DFT results

Calculations on the gas-phase silylation SiH2Cl2 + SiH2Cl2 → SiH2ClSiHCl2 + HCl with PBE0-D3(BJ)//ωB97X-D3(BJ) (remark: not checked against measurements) yield an activation enthalpy at 298 K relative to the separated reactants on the singlet surface of 216.2 kJ mol⁻¹.

Calculations on a Ga atom (bonded to 4 O; 3.45 Å from the defect) at an O vacancy holding one H (charge -1; as H on metal; the missing O was bonded to 2 In and 1 Ga; nearest metals Ga at 1.5 Å, In at 1.7 Å, In at 2.3 Å, Ga at 3.8 Å and In at 3.9 Å) in amorphous In-Ga-Zn-O (In:Ga:Zn = 2:1:1) with LAK on r2SCAN geometries (remark: such values missed their lab check; a learned potential made the glass; metals trap two of the electrons, and in HSE06 such forms are almost never as stable as charge +1) yield a ⁷¹Ga quadrupole coupling C_Q (eQV_zz/h) of 20.0 MHz.

Calculations on the reaction Rh(CH2CHCH2)3* → Rh(CH2CHCH2)2* + CH2CHCH2* on Rh(111) precovered with 5.1 H per nm² (1.57 nm² cell) with RPBE//rev-vdW-DF2 (remark: only an estimate, as no saddle converged; the reactant is unbound in this method, so this means little) yield a reaction barrier measured from the adsorbed reactant of 0.20 eV.

With ωB97M-V/SMD//B3LYP-D4, we obtain for Ge–N bond cleavage in Ge(OH)3-NH2 (a cluster model of an oxidized germanium nitride surface) by OH⁻ in aqueous solution (3 additional explicit water molecules, 1 M etchant, associative mechanism) (remark: this method missed its lab check) an E_el(INT3, adduct) − E_el(separated reactants) of -85.4 kJ mol⁻¹, a ΔE_elec of TS4 (Ge–N cleavage) vs. separated reactants of -75.6 kJ mol⁻¹ and an electronic energy change from the isolated reactants to the product complex of -94.8 kJ mol⁻¹.

With scalar-relativistic Hartree-Fock, we obtain for the Sr–Ir pair (neutral atoms, isolated) (lowest-energy electronic solution found, vs. two non-interacting atoms) (remark: not checked against measurements; lacks spin-orbit coupling, which matters here) a V(r = 1.8 Å) of 6.107 eV, a V(r = 2 Å) of 3.146 eV and a V(r = 2.2 Å) of 1.535 eV.

With r2SCAN + Boltzmann transport with a constant relaxation time, we obtain for TlSr2CaCu2O7 (P4/mmm) (r2SCAN structure) (remark: this method missed its lab check on Hall coefficients for a constant mean free path; a component's sign depends on the scattering that is assumed; so anisotropic that a polycrystal's value can lie far from the mean) a weak-field ordinary Hall coefficient at 295 K with the magnetic field along the a axis of -20.6 ×10⁻¹⁰ m³/C, a weak-field ordinary Hall constant at 295 K for a c-axis field (positive if hole-like) of 2.91 ×10⁻¹⁰ m³/C and a directionally averaged low-field Hall coefficient R_0 at T = 295 K of -12.8 ×10⁻¹⁰ m³/C.

With ωB97M-V/SMD//B3LYP-D4, we obtain for the first intermediate in the aqueous cleavage of the Si-N bond of SiF2-NH in the ring SiF2NH(SiH2NH)2 (a cluster model of silicon nitride) by HF (3 further explicit waters, etchant at 1 mol/L, associative path; at this point: adduct) a Wiberg bond order between the central Si and the leaving N of 0.71, a charge of the central Si in Knizia's intrinsic atomic orbital scheme of 1.92 e and a q_IAO(leaving N) of -1.19 e.

Calculations on gaseous IrOF2 (name: difluorooxoiridium) with ωB97M-V//ωB97X-D3(BJ) (remark: not checked against measurements) yield an IE_v of 10.83 eV, an adiabatic ionization energy (AIE) of 10.53 eV, a vertical electron affinity of 2.17 eV, an adiabatic electron affinity E_ea of 2.97 eV and a VDE of the anion of 3.51 eV.